DFT results

crystal; space group; theory; spin magnetisation [T]
Mn2TiGa; Fm-3m; r²SCAN + SOC; 0.97